Calculated properties

We ran GGA-PBEsol on HfZrSi$_2$(100) surface in Pmn2$_1$ (7.5 Å thin film) and found that its vacuum work function is 3.63 eV.
When the (100) surface of Zr5CN4 in C2/m (14.0 Å film) is calculated with WC, the vacuum work function is 3.17 eV.
When hcp iridium(10$\bar{1}$0) surface (7.1 Å thin film) is calculated with r²SCAN, the vacuum work function is 5.41 eV. Experiment gives Ir (fcc, Fm-3m) a work function of 5.27 eV (298 K).
We ran r2SCAN+SOC on a thin (100)-oriented layer of Ag$_3$Sn (t ≈ 7 Å, outermost Ag atoms replaced with Pd) (remark: doubtful) and found that its vacuum work function is 4.51 eV.
We ran GGA-PBEsol on HfZr$_2$N$_3$(001) surface in I4/mmm (20.6 Å thin film) and found that its vacuum work function is 2.26 eV.
When FeB-type zirconium monosilicide(010) surface (9.5 Å thin film) is calculated with GGA-PBE, the vacuum work function is 3.51 eV.
We ran LDA on Pt2Mo-type VNi$_2$(110) surface (4.1 Å thin film) and found that its vacuum work function is 4.81 eV.
We ran r²SCAN on the (10-10) surface of δ′-NbN in P63/mmc (5.0 Å film) and found that its vacuum work function is 4.23 eV. Measurements on NbN (phase not stated) find a work function of 3.92 eV.
When CrMoCN(11$\bar{2}$0) surface in P3m1 (8.4 Å thin film) is calculated with GGA-PBE (remark: doubtful), the vacuum work function is 4.24 eV.
When a thin (10$\bar{1}$0)-oriented layer of Pd (palladium) (t ≈ 9 Å, outermost Pd atoms replaced with Rh) is calculated with LDA, the vacuum work function is 5.68 eV.
We ran GGA-PBE on TiHfCN(11$\bar{2}$0) surface in R3m (6.3 Å thin film) and found that its vacuum work function is 3.05 eV.
When hexagonal Mn$_3$Ga(0001) surface (4.2 Å thin film) is calculated with GGA-PBE (remark: doubtful), the vacuum work function is 4.81 eV.
We ran GGA-PBEsol on As substituting for Se in a sheet of WSeS (14.3% As) (remark: doubtful) and found that its vacuum work function is 5.39 eV.
We ran r²SCAN on a (101) film of RuNiSi4 (about 13 Å thick ({111} on the underlying cubic axes), with Al for the outermost Si) and found that its vacuum work function is 4.33 eV.
We ran LDA on the (11-20) surface of GaBNSb in R3m (5.2 Å film) and found that its vacuum work function is 4.77 eV.
When Cu3Au-type TiZn$_3$(111) surface (6.7 Å thin film) is calculated with GGA-PBE, the vacuum work function is 3.94 eV.
When the (100) surface of InTaO2S2 in Cmmm (10.1 Å film) is calculated with GGA-PBE, the vacuum work function is 6.78 eV.
We ran LDA on a sheet of HfZrS2Te2 in Pm (2 layers) and found that its vacuum work function is 4.99 eV.
When MnP-type tungsten monophosphide(001) surface (9.3 Å thin film) is calculated with r²SCAN, the vacuum work function is 4.88 eV.
When TiW$_4$(100) surface in C2/m (19.4 Å thin film) is calculated with GGA-PBE, the vacuum work function is 4.43 eV.
We ran GGA-PBEsol on VTiSi$_2$(010) surface in Cmmm (8.4 Å thin film) and found that its vacuum work function is 3.97 eV.
We ran r²SCAN on hcp copper(0001) surface (6.3 Å thin film) and found that its vacuum work function is 4.76 eV. Experimentally, Cu (Fm-3m) has a work function of 4.48 eV.
We ran GGA-PBE on a sulfur atom occupying an arsenic lattice site (next to 2 Ge and 1 Si) in a sheet of Ge$_3$Si$_3$P$_4$As$_2$ (substituted fraction x = 1/6) (remark: doubtful) and found that its vacuum work function is 3.97 eV.
When the (100) face of WGe$_2$ (tungsten digermanide) in I4/mmm (5.0 Å thin film) is calculated with r²SCAN, the vacuum work function is 4.82 eV.
We ran GGA-PBE on PtPdSi$_2$(100) surface in Pmn2$_1$ (5.3 Å thin film) and found that its vacuum work function is 4.69 eV.
When YIn$_2$N$_3$(10$\bar{1}$0) surface in P$\bar{3}$m1 (5.9 Å thin film) is calculated with GGA-PBE, the vacuum work function is 4.88 eV.
We ran GGA-PBE on fluorite-type AuGa$_2$(110) surface (6.6 Å thin film) and found that its vacuum work function is 4.28 eV.
When CdAl$_5$(001) surface in P2/m (7.2 Å thin film) is calculated with GGA-PBE, the vacuum work function is 4.04 eV.
We ran RPBE on the (010) surface of WSiGe in Cmmm (4.0 Å film) and found that its vacuum work function is 4.35 eV.
We ran GGA-PBEsol on the (111) face of Rb$_2$SbBr$_6$ (rubidium hexabromoantimonate(IV)) in Fm$\bar{3}$m (18.4 Å thin film) and found that its vacuum work function is 5.42 eV.
When a thin (100)-oriented layer of TiIrO$_4$ (~10 Å slab cut parallel to {110} of the tetragonal parent structure, with S occupying the outermost O sites) is calculated with GGA-PBEsol, the vacuum work function is 6.22 eV.
When TiTaSi$_4$(010) surface in Amm2 (5.3 Å thin film) is calculated with GGA-PBE, the vacuum work function is 4.74 eV.